Ti2FeIr2CuGa2 in P-4m2, no. 115
functional: DFT (PBEsol)
elastic constant C33: 254.6 GPa
elastic constant C44: 117.1 GPa
Poisson's ratio (Hill average): 0.351
longitudinal speed of sound in a polycrystal: 5.221 km/s
transverse speed of sound in a polycrystal: 2.502 km/s
elastic Debye temperature: 352.7 K

Sc2MoB6 in P6/mmm, no. 191
functional: PET-OMAD-S (machine-learned potential)
energy of formation: -0.84 eV per atom

NaBaNb2O6 in P4/mmm, no. 123
functional: DFT (PBEsol)
density of states within about 0.2 eV of the Fermi level: 0.175 states/eV per atom
shear modulus (Hill average): 105.5 GPa
Young's modulus (Hill average): 266.9 GPa
elastic constant C11: 325.8 GPa
elastic constant C12: 156.2 GPa
elastic constant C13: 88.39 GPa

K2AcLaSe4 in P2/m, no. 10
functional: MACE-MPA-0 (machine-learned potential)
lowest optical phonon at the zone centre (negative if imaginary): 51.48 cm⁻¹